Computed values

At the HSE06+rVV10 on r2SCAN+rVV10 geometries level, one Pd atom on free-standing monolayer h-BN with a V_B + 3 O complex (single B vacancy, 3 rim atoms replaced by O) (remark: not checked against measurements) shows a ΔE‡ for passage through the sheet, relative to the landing site of 2.68 eV. According to HSE06+rVV10 on r2SCAN+rVV10 geometries, single V atom on free-standing ML 1H-WSe2 with one empty Se column (remark: not checked against measurements) has a ΔE‡ for passage through the sheet, relative to the landing site of 2.28 eV.